Calculated properties

bare Cu(111) against amorphous Si₃N₄ having 4.3 NH₂ and 4.3 NH sites per nm², initial uptake of tris(acetylacetonato)rhodium with no inhibitor, 10 Pa precursor partial pressure | transition-state theory on r2SCAN+rVV10 (no better than guessing on published processes) (remark: this method missed its lab check on sticking probabilities; first steps on ideal surfaces, not a film's selectivity; one patch of a glass that a learned potential made; the slab has a lower form; this approach missed its lab check on selectivity; uptake on Cu(111) may be too high; uptake on Si3N4 may be too low) | log10 uptake rate on Cu(111) minus log10 uptake rate on Si₃N₄ at 150 °C 13.6 | log10 uptake rate on Cu(111) minus log10 uptake rate on Si₃N₄ at 250 °C 10.6 | log10 uptake rate on Cu(111) minus log10 uptake rate on Si₃N₄ at 350 °C 8.9